r2SCAN run on 3C-GaP, oxygen–silicon defect pair (O_P–Si_Ga), charge 0, Cs symmetry, atom: the defect's Si, with 1 O and 3 P as neighbours finished: on-site IFC along the stiffest principal axis (rest of the lattice fixed) = 33.6 eV/Å², middle eigenvalue of the on-site force-constant matrix with all other atoms held fixed = 16.6 eV/Å², minimum principal value of the onsite force-constant tensor Φ_ii (all other atoms clamped) = 12.1 eV/Å²
PBEsol ΔSCF on r2SCAN+rVV10 geometries run on amorphous Ta2O5 with 4.7 OH per nm², surface O atom (bonded to H and Ta, and to Hf of the adsorbate; donating an H bond to O; 1.1 Å below the adsorbate-free surface's top heavy atom) beside the adsorbed product of the step O-Hf(NEtMe)3* + H2O → O-Hf(NEtMe)2(OH)* + HNEtMe (earlier: Hf(NEtMe)4 binds at O-H and loses NEtMe as HNEtMe), coverage 0.79 per nm² (remark: its lab check passed, but had no case like this; one small patch, and a learned potential made the glass; the surface is metastable, as it has a lower form; the product may have lower forms) finished: O 1s binding energy (referenced to the vacuum level of the adsorbate-free surface, calibrated to one measured line) = 536.34 eV, O 1s relative binding energy (substrate line set to zero) = 1.00 eV
PBEsol ΔSCF on r2SCAN+rVV10 geometries run on bare β-Si3N4(0001), surface N atom (bonded to 2 Si, and to C of the adsorbate; 0.3 Å below the adsorbate-free surface's top heavy atom) beside reacted hexafluorobutadiene (split into C2F3 (on N and Si), C2F2 (on N and Si) and F (on Si)), coverage 0.67 per nm² (remark: its lab check passed, but had no case like this; the surface is metastable, as it has a lower form; other products may be lower) finished: N 1s binding energy (referenced to the vacuum level of the adsorbate-free surface, calibrated to one measured line) = 404.16 eV, N 1s relative binding energy (substrate line set to zero) = 1.34 eV
TASK run on V_O near the interface of an amorphous Al2O3 layer on bixbyite In2O3(001), site 4.8 Å deep in the bixbyite In2O3 layer from interface 2, bound to 4 In atoms (remark: one site in one model; shallow levels aren't counted) finished: most stable charge state for E_F at the bixbyite In2O3 VBM = 2 e, energetically favored defect charge for a Fermi energy at the bottom of the bixbyite In2O3 conduction band = 0.00 e